According to DFT (r2SCAN), the (211) surface plane of pyrochlore Y2Mn2O7 has a surface energy σ of 1.88 J/m^2.